DFT results

## MgCaGe2O6 in C2/c
r2SCAN results
bulk modulus: 106 GPa

## Sn3PtIrRhLa3 in P-6
r2SCAN results
bulk modulus: 104 GPa

## CaPtCu4 in P-6m2
r2SCAN results
bulk modulus: 120 GPa

## Au4Ba2Ge3Si in P-4m2
r2SCAN results
bulk modulus: 76 GPa

## Al2Sr3As4 in Pnnm
r²SCAN+rVV10 results
bulk modulus: 48 GPa

## Cd2Mg2Te3Se in C2
r²SCAN+rVV10 results
bulk modulus: 43 GPa

## NiSrF5 in P21/c
r²SCAN+U results
bulk modulus: 46 GPa

## Mo2NaK3O8 in C2/c
r2SCAN results
bulk modulus: 31 GPa

## Ir6MoHf in P4/mmm
r2SCAN results
bulk modulus: 329 GPa

## CuK2P3S9 in P21/c
r²SCAN+rVV10 results
bulk modulus: 19 GPa

## ZrCuSiAs-type MnLaAsO
r2SCAN results
bulk modulus: 73 GPa

## zirconium monosulfide (ZrS) in I41md
r2SCAN results
bulk modulus: 148 GPa

## Ga4Ni4La3 in I-43m
r2SCAN results
bulk modulus: 96 GPa

## GaIn2Mg8 in C2/m
r2SCAN results
bulk modulus: 45 GPa

## Sr6CdZr(BO3)6 in R-3
r2SCAN results
bulk modulus: 77 GPa

## PdTi6Ge2 in P-62m
r2SCAN results
bulk modulus: 134 GPa